| Compound | System | Theory | Remark | Log10 of the rate of crossing the barrier in s⁻¹ (from the gas at 1 Torr, per free site, 150 °C) | Log10 of the rate of crossing the barrier in s⁻¹ (from the gas at 1 Torr, per free site, 250 °C) | Log10 of the rate of crossing the barrier in s⁻¹ (from the gas at 1 Torr, per free site, 350 °C) | Log10 of the rate constant of crossing the barrier in s⁻¹ (from the adsorbed state, 150 °C) | Log10 of the rate constant of crossing the barrier in s⁻¹ (from the adsorbed state, 250 °C) | Log10 of the rate constant of crossing the barrier in s⁻¹ (from the adsorbed state, 350 °C) |
|---|---|---|---|---|---|---|---|---|---|
| a-SiO2, 1.4 free OH per square nanometre | ligand transfer O* + TiF4 → O-TiF3* + F*, which hands F to a top Si atom (originally bonded to 4 O), 1.45 nm^2 surface supercell | transition-state theory on rev-vdW-DF2//r2SCAN+rVV10 | not checked against measurements; a higher saddle may lie on the way; one patch of a glass that a learned potential made; the barrier may be largely the molecule's release from another site; the site is in a strained three-membered ring; the surface is metastable, as it has a lower form | -0.2 | 0.0 | 0.1 | 3.0 | 4.7 | 5.8 |